Calculated properties

| Crystal | Space group | Functional | Computed band-gap energy [eV] |
|---|---|---|---|
| CaF6Sn2 | P21/c, monoclinic | HSE06 | 4.33 |